First-principles data

monoclinic HfO2 [No. 14], C(O)-W(Hf) pair, charge -1, spin 1/2, on the O site with 4 Hf at a mean 2.20 Å, about C1 symmetry, nucleus: Hf with 7 O at 2.04 to 2.27 Å, 3.43 Å from the atom with the most spin | PBEsol on HSE06 geometries (remark: hardly checked against measurements for such a metal; the isotropic part lacks core polarization) | isotropic ¹⁷⁷Hf hyperfine coupling a 21.7 MHz | axial ¹⁷⁷Hf hyperfine coupling b (A∥ = a + 2b) -0.46 MHz